Simulation summary

According to r2SCAN meta-GGA, Hf2Zr2CN3 (#25) (on the lattice of Hf2Ti2CN3) has a room-temperature resistivity of 10.1 μΩ-cm.
According to r2SCAN meta-GGA, HfTiNbC3 (#107) has a room-temperature resistivity of 21.0 μΩ-cm.
According to DFT (PBEsol), HfRuCoGa (#216) (remark: doubtful) has a room-temperature resistivity of 13.9 μΩ-cm.
According to DFT (PBEsol), T′-lanthanum cuprate (+2% biaxial strain in the (001) plane) has a room-temperature resistivity of 47.8 μΩ-cm.
At the r2SCAN meta-GGA level, MgLuPdAg (F-43m) shows a room-temperature resistivity of 13.1 μΩ-cm.
At the r2SCAN meta-GGA level, BaPdInSn2 (#107) shows a room-temperature resistivity of 23.8 μΩ-cm.
At the r2SCAN meta-GGA level, CaPt4Ag (#216) shows a room-temperature resistivity of 25.2 μΩ-cm.
According to r2SCAN meta-GGA, NbPt (#51) has a room-temperature resistivity of 18.1 μΩ-cm.
At the r2SCAN meta-GGA level, Ta2HfW5 (#25) shows a room-temperature resistivity of 67.2 μΩ-cm.
According to r2SCAN meta-GGA, LaPtAl3 (I4mm) (on the lattice of SrPtAl3) has a room-temperature resistivity of 26.9 μΩ-cm.
According to r2SCAN meta-GGA, PtPd5As (P4/mmm) has a room-temperature resistivity of 11.6 μΩ-cm.
At the r2SCAN meta-GGA level, Al3Ge (#221) (remark: doubtful) shows a room-temperature resistivity of 6.3 μΩ-cm.
At the DFT (PBEsol) level, Y3Ru2Pt (#123) shows a room-temperature resistivity of 7.1 μΩ-cm.
At the r2SCAN meta-GGA level, Ti4GaGe (#123) shows a room-temperature resistivity of 50.0 μΩ-cm.
At the r2SCAN meta-GGA level, NbZr3C4 (#47) (on the lattice of NbTi3C4) shows a room-temperature resistivity of 10.4 μΩ-cm.
According to DFT (PBEsol), SrCdIn (C2/m) has a room-temperature resistivity of 31.5 μΩ-cm.
According to r2SCAN meta-GGA, Cd4Pd2GaAl (#187) (on the lattice of Mg4Pd2GaAl) has a room-temperature resistivity of 8.0 μΩ-cm.
According to r2SCAN meta-GGA, ZrNiGe (#186) (remark: doubtful) has a room-temperature resistivity of 39.6 μΩ-cm.
According to DFT (PBEsol), Sr2Pt2Cd (#71) has a room-temperature resistivity of 14.1 μΩ-cm.
At the DFT (PBEsol) level, LaRhP (#109) shows a room-temperature resistivity of 82.4 μΩ-cm.
At the r2SCAN meta-GGA level, TaInS2 (#187) (+2.4% uniaxial strain along [0001], other dimensions held) shows a room-temperature resistivity of 43.1 μΩ-cm.
According to DFT (PBEsol), Ti3IrAgIn3 (#174) (remark: doubtful) has a room-temperature resistivity of 147.5 μΩ-cm.
According to DFT (PBEsol), AuAs (#164) has a room-temperature resistivity of 12.4 μΩ-cm.
At the DFT (PBEsol) level, Ga4N3As (#156) (+1.5% biaxial strain in the (10-10) plane) shows a room-temperature resistivity of 52.5 μΩ-cm.
At the DFT (PBEsol) level, Cu3Ag (I4/mmm) (on the lattice of Cu3In) shows a room-temperature resistivity of 2.6 μΩ-cm.
At the DFT (PBEsol) level, Pd5Ge2Si3 (#123) (on the lattice of Ru5Ge2Si3) shows a room-temperature resistivity of 12.1 μΩ-cm.
According to r2SCAN meta-GGA, Ca3PdAl3Ge2 (#189) has a room-temperature resistivity of 34.2 μΩ-cm.
At the r2SCAN meta-GGA level, ZrHfRu2 (#123) (on the lattice of ZrTaRu2) shows a room-temperature resistivity of 6.4 μΩ-cm.
At the r2SCAN meta-GGA level, Ta2Mo (Fmmm) shows a room-temperature resistivity of 10.1 μΩ-cm.
According to r2SCAN meta-GGA, CoCuIn3 (#156) (+3% biaxial strain in the (11-20) plane) has a room-temperature resistivity of 12.7 μΩ-cm.
At the DFT (PBEsol) level, Ag3Al5 (Pmm2) shows a room-temperature resistivity of 8.0 μΩ-cm.
According to r2SCAN meta-GGA, SrCuGaN (#129) has a room-temperature resistivity of 27.1 μΩ-cm.